DFT results

At the r²SCAN+rVV10 level, paraelectric antimony sulfoiodide shows a max. phonon frequency of 331 cm-1, a highest zone-center longitudinal optical phonon frequency of 331 cm-1, a mean phonon frequency of 136 cm-1, a Debye temperature from the mean lattice vibrational frequency of 261 K, a maximum phonon gap width Δω_max of 62 cm-1 and an energy of zero-point lattice vibrations of 25.3 meV atom⁻¹. According to r²SCAN, Al2Ga2GeO8 (C2/m) has a max. phonon frequency of 852 cm-1, a highest zone-center longitudinal optical phonon frequency of 851 cm-1, a mean phonon frequency of 447 cm-1, a Debye temperature from the mean lattice vibrational frequency of 858 K, a maximum phonon gap width Δω_max of 0 cm-1 and an energy of zero-point lattice vibrations of 83.1 meV atom⁻¹.